First-principles data

AgSn2 (space group Fm-3m), -0.8% biaxial strain in the (111) plane; GGA-PBEsol; lowest optical phonon at the zone centre (negative if imaginary): 90.63 cm⁻¹